{"formula": "C₈H₈Br₂O₆", "sg": "P2₁/c, no. 14", "xc": "r2SCAN+rVV10 shifted to the HSE06 gap", "RI at 589 nm (close to the ab-plane normal)": 1.59, "index of refraction for b-polarized light (589 nm)": 1.96, "589 nm refractive index along an indicatrix axis inclined at 7° to a": 1.98}